Computed values

DFT (PBEsol) predicts that interstitial Ge in 4H-SiC (P63mc) (in the lowest form on its migration path) (remark: a rival form or path lies close; not checked against measurements) has a lowest principal value of the force dipole tensor at defect charge q = +2, Fermi level at the top of the valence band (positive when it dilates the crystal) of 20.1 eV, a median eigenvalue of P_ij for q = +2 and E_F = E_v (positive = lattice expansion) of 20.5 eV and a largest eigenvalue of the defect force-dipole tensor at charge +2, with the Fermi level at the valence band edge (positive when the defect expands the lattice) of 20.6 eV.
DD-r2SCAN predicts that the V(Zn)–V(Zn) pair in zinc-blende ZnS (lowest formation energy configuration for each q) (remark: the pair may not be bound; not checked against measurements) has a lowest principal value of the force dipole tensor at defect charge q = -3, Fermi level at the top of the valence band (positive when it dilates the crystal) of -8.3 eV, a median eigenvalue of P_ij for q = -3 and E_F = E_v (positive = lattice expansion) of -6.2 eV and a largest eigenvalue of the defect force-dipole tensor at charge -3, with the Fermi level at the valence band edge (positive when the defect expands the lattice) of -5.1 eV.
hybrid DFT (HSE06) predicts that C(O) in baddeleyite-type hafnium oxide (lowest formation energy configuration for each q) (remark: the supercell may bias an open shell's anisotropy; not checked against measurements) has a lowest principal value of the force dipole tensor at defect charge q = +3, Fermi level at the top of the valence band (positive when it dilates the crystal) of -5.0 eV, a median eigenvalue of P_ij for q = +3 and E_F = E_v (positive = lattice expansion) of 2.3 eV and a largest eigenvalue of the defect force-dipole tensor at charge +3, with the Fermi level at the valence band edge (positive when the defect expands the lattice) of 8.3 eV.
DFT (r2SCAN) predicts that the H(i)–H(i) pair in ordered Hf0.5Zr0.5O2 (Pc) (ordered alloy, lowest-energy configuration for each charge state) (remark: not checked against measurements) has a lowest principal value of the force dipole tensor at defect charge q = 0 (positive when it dilates the crystal) of 6.1 eV, a P_2 (q = 0), elastic dipole tensor eigenvalue with P_1 ≤ P_2 ≤ P_3 (positive for expansion) of 6.5 eV and a largest eigenvalue of the defect force-dipole tensor at charge 0 (positive when the defect expands the lattice) of 9.2 eV.
hybrid DFT (HSE06) predicts that the Al(C)–O(C) pair in diamond (carbon) (lowest formation energy configuration for each q) has a lowest principal value of the force dipole tensor at defect charge q = -1, Fermi level at the top of the valence band (positive when it dilates the crystal) of 10.4 eV, a median eigenvalue of P_ij for q = -1 and E_F = E_v (positive = lattice expansion) of 28.3 eV and a largest eigenvalue of the defect force-dipole tensor at charge -1, with the Fermi level at the valence band edge (positive when the defect expands the lattice) of 60.0 eV.
DFT (r2SCAN) predicts that vanadium (V, which isn't a vacancy) on Mo's site in alpha-MoSi2 (I4/mmm) (remark: not checked against measurements) has a lowest eigenvalue of the elastic dipole tensor (positive for lattice expansion) of -4.8 eV, a middle principal value of the elastic dipole tensor P_ij (positive = expands the crystal) of -4.8 eV and a largest principal value of the elastic dipole tensor (positive for lattice expansion) of -0.8 eV.
DFT (r2SCAN) gives P(Al) in alpha-alumina (R-3c) (lowest formation energy configuration for each q) (remark: not checked against measurements) a lowest principal value of the force dipole tensor at defect charge q = 0 (positive when it dilates the crystal) of 8.3 eV, a P_2 (q = 0), elastic dipole tensor eigenvalue with P_1 ≤ P_2 ≤ P_3 (positive for expansion) of 8.3 eV and a largest eigenvalue of the defect force-dipole tensor at charge 0 (positive when the defect expands the lattice) of 18.5 eV.
DFT (r2SCAN) predicts that the B(Ge)–O(i) pair in germanium (lowest formation energy configuration for each q) has a lowest principal value of the force dipole tensor at defect charge q = -1, Fermi level at the top of the valence band (positive when it dilates the crystal) of -6.2 eV, a median eigenvalue of P_ij for q = -1 and E_F = E_v (positive = lattice expansion) of -6.0 eV and a largest eigenvalue of the defect force-dipole tensor at charge -1, with the Fermi level at the valence band edge (positive when the defect expands the lattice) of 6.5 eV.
DFT (r2SCAN) gives Cu(Mg) in magnesium oxide (lowest formation energy configuration for each q) (remark: the supercell may bias an open shell's anisotropy; not checked against measurements) a lowest principal value of the force dipole tensor at defect charge q = 0 (positive when it dilates the crystal) of -2.7 eV, a P_2 (q = 0), elastic dipole tensor eigenvalue with P_1 ≤ P_2 ≤ P_3 (positive for expansion) of 1.9 eV and a largest eigenvalue of the defect force-dipole tensor at charge 0 (positive when the defect expands the lattice) of 1.9 eV.
DFT (PBEsol) predicts that Ti(i) in m-zirconia (at the lowest point of the migration energy curve) (remark: a rival form or path lies close; not checked against measurements) has a lowest principal value of the force dipole tensor at defect charge q = +4, Fermi level at the top of the valence band (positive when it dilates the crystal) of 1.7 eV, a median eigenvalue of P_ij for q = +4 and E_F = E_v (positive = lattice expansion) of 13.1 eV and a largest eigenvalue of the defect force-dipole tensor at charge +4, with the Fermi level at the valence band edge (positive when the defect expands the lattice) of 26.3 eV.
DFT (r2SCAN) predicts that Co(In) in bixbyite indium oxide (Ia-3) (lowest formation energy configuration for each q) (remark: the supercell may bias an open shell's anisotropy; not checked against measurements) has a lowest principal value of the force dipole tensor at defect charge q = -1, Fermi level at the top of the valence band (positive when it dilates the crystal) of -4.6 eV, a median eigenvalue of P_ij for q = -1 and E_F = E_v (positive = lattice expansion) of -4.2 eV and a largest eigenvalue of the defect force-dipole tensor at charge -1, with the Fermi level at the valence band edge (positive when the defect expands the lattice) of -4.1 eV.
DD-r2SCAN gives a vacancy of Al next to interstitial H in rhombohedral LaAlO3 (R-3c) (in its lowest form at each charge) (remark: rough, as the host's stress is far from linear; not checked against measurements) a lowest principal value of the force dipole tensor at defect charge q = -2, Fermi level at the top of the valence band (positive when it dilates the crystal) of 5.5 eV, a median eigenvalue of P_ij for q = -2 and E_F = E_v (positive = lattice expansion) of 10.8 eV and a largest eigenvalue of the defect force-dipole tensor at charge -2, with the Fermi level at the valence band edge (positive when the defect expands the lattice) of 11.1 eV.